Simulation summary

[DFT-PBE] Sc4Ni5Bi4 in P-43m: net moment = 0.00 μB per atom